Computed values

Calculations on the point defect O_N (site 1 of 3) in Ti₄AlN₅ (R-3m, rhombohedral) (6.67% O) with vdW-DF-cx yield a density of states within about 0.4 eV of the Fermi level of 0.334 states/eV per atom.
Calculations on a sheet of NiS with DFT (PBE) yield a density of states within about 0.4 eV of the Fermi level of 1.083 states/eV per atom.
With DFT (PBEsol), we obtain for the point defect Si_Be (6-fold site) in C15b Be₅Au (2.5% Si) a density of states within about 0.4 eV of the Fermi level of 0.172 states/eV per atom.
With PBE+D3(BJ), we obtain for the point defect Sb_W in TaWS₄ (P-6m2, hexagonal) (1 in 4) a density of states within about 0.4 eV of the Fermi level of 0.438 states/eV per atom.
Calculations on TaNb3O8 (Cmmm) with DFT (PBE) yield a density of states within about 0.4 eV of the Fermi level of 0.469 states/eV per atom.
With DFT (PBEsol), we obtain for Sr₃Ca₃Nb₂O₈ (Fmmm, orthorhombic) (remark: doubtful) a density of states within about 0.4 eV of the Fermi level of 0.428 states/eV per atom.
Calculations on P substituting for S (4-fold site) in AgTaS3 (Cmcm) (16.7% P) with optB88-vdW (remark: doubtful) yield a density of states within about 0.4 eV of the Fermi level of 0.252 states/eV per atom.
With DFT (PBE), we obtain for TiWTaC₃ (Pm, monoclinic) a density of states within about 0.4 eV of the Fermi level of 0.369 states/eV per atom.
Calculations on the point defect Sn_Al (site 1 of 2) in NbNiAl₂ (I-4m2, tetragonal) (1 in 18) with DFT (r2SCAN) yield a density of states within about 0.4 eV of the Fermi level of 0.804 states/eV per atom.
With DFT (LDA), we obtain for the point defect Sn_Sb in titanium diantimonide (TiSb₂) (I4/mcm, tetragonal) (1 in 16) (remark: doubtful: the average over energy may be far from the value at the Fermi level itself, and can even change the other way) a density of states within about 0.4 eV of the Fermi level of 0.424 states/eV per atom.
Calculations on tungsten digermanide (WGe₂) (I4/mmm, tetragonal) with DFT (PBE) yield a density of states within about 0.4 eV of the Fermi level of 0.282 states/eV per atom.
Calculations on Pd substituting for Ni in TiNiSi4 (R-3m) (1 in 4) with DFT (PBE) yield a density of states within about 0.4 eV of the Fermi level of 0.363 states/eV per atom.
With PBE+D3(BJ), we obtain for HfTiTe₄ (P-3m1, trigonal) a density of states within about 0.4 eV of the Fermi level of 0.385 states/eV per atom.
With DFT (PBEsol), we obtain for the point defect Au_Fe in iron aluminate (FeAl₂O₄) (I4₁/amd, tetragonal) (1 in 4) (remark: doubtful) a density of states within about 0.4 eV of the Fermi level of 0.301 states/eV per atom and a spin polarisation near the Fermi level of -30.68 %.
Calculations on Pt₃NiSi₄ (Pmc2₁, orthorhombic) with DFT (PBE) yield a density of states within about 0.4 eV of the Fermi level of 0.279 states/eV per atom.
With DFT (PBEsol), we obtain for the point defect v_Sn[0] in VSnO₄ (Cmmm, orthorhombic) (24-atom cell) (remark: doubtful) a density of states within about 0.4 eV of the Fermi level of 0.001 states/eV per atom and a largest spin moment on one atom of 0.000 μB.
Calculations on Zn₄ZrP₂As₂ (P4/mmm, tetragonal) with revPBE yield a density of states within about 0.4 eV of the Fermi level of 0.170 states/eV per atom.
Calculations on CaAg (Cmcm, orthorhombic) with DFT (PBE) yield a density of states within about 0.4 eV of the Fermi level of 0.532 states/eV per atom.
With DFT (PBEsol), we obtain for the point defect Mo_W[0] in WMoN₂ (P6₃/mmc, hexagonal) (32-atom cell) (remark: doubtful: the average over energy may be far from the value at the Fermi level itself, and can even change the other way) a density of states within about 0.4 eV of the Fermi level of 0.387 states/eV per atom.
With PBE+D3(BJ), we obtain for the point defect Bi_Pt (next to 1 S, 3 Se and 2 Te) in Pt₅S₅Se₃Te₂ (Cm, monoclinic) (10% Bi) a density of states within about 0.4 eV of the Fermi level of 0.266 states/eV per atom.
With optB88-vdW, we obtain for Pt₄GeSi₃ (Pm, monoclinic) a density of states within about 0.4 eV of the Fermi level of 0.265 states/eV per atom.
With DFT (PBEsol), we obtain for Ni₅CuAl₆ (Cmmm, orthorhombic) a density of states within about 0.4 eV of the Fermi level of 0.345 states/eV per atom.
With RPBE, we obtain for L10 AgAu (P4/mmm, tetragonal) a density of states within about 0.4 eV of the Fermi level of 0.283 states/eV per atom, a shear modulus (Hill average) of 24.37 GPa, a Young's modulus (Hill average) of 67.11 GPa and an energy of mixing from Au and Ag in the Fm-3m structure of -57.23 meV/atom.
With DFT (PBEsol), we obtain for TaWSi4 (P-1) a density of states within about 0.4 eV of the Fermi level of 0.240 states/eV per atom, a shear modulus (Hill average) of 173.1 GPa, a Young's modulus (Hill average) of 407.8 GPa, a Poisson's ratio (Hill average) of 0.178, a longitudinal speed of sound in a polycrystal of 6.811 km/s and a transverse speed of sound in a polycrystal of 4.262 km/s.
With DFT (PBEsol), we obtain for Li substituting for Ta (next to 4 Nb and 4 Ta) in Ta3Nb (Fm-3m) (1 in 24) a density of states within about 0.4 eV of the Fermi level of 1.211 states/eV per atom.
Calculations on Ta3Pb (Pm-3n) with DFT (r2SCAN) (remark: doubtful) yield a density of states within about 0.4 eV of the Fermi level of 0.812 states/eV per atom.
With DFT (PBE), we obtain for C16 Zr₂Ni a density of states within about 0.4 eV of the Fermi level of 1.172 states/eV per atom.
With DFT (PBE), we obtain for Ba₃SrPb₄ (Cm, monoclinic) a density of states within about 0.4 eV of the Fermi level of 0.501 states/eV per atom and an energy of mixing from BaPb and SrPb in the Cmcm structure of 4.625 meV/atom.
With revPBE, we obtain for a neutral Si-on-Ge antisite (site 1 of 3) in Si2CGe (P3m1) (36-atom cell) a density of states within about 0.4 eV of the Fermi level of 0.184 states/eV per atom.
With DFT (PBE), we obtain for lithium iron(II) chloride (Li₂FeCl₄) (Cmmm, orthorhombic) (remark: doubtful) a density of states within about 0.4 eV of the Fermi level of 0.490 states/eV per atom and a spin polarisation near the Fermi level of -100 %.
Calculations on SnGeSi (P3m1) with DFT (LDA) yield a density of states within about 0.4 eV of the Fermi level of 0.098 states/eV per atom.
With DFT (r2SCAN), we obtain for the point defect N_C[0] in Zr₂CN (P4/mmm, tetragonal) (32-atom cell) a density of states within about 0.4 eV of the Fermi level of 0.252 states/eV per atom.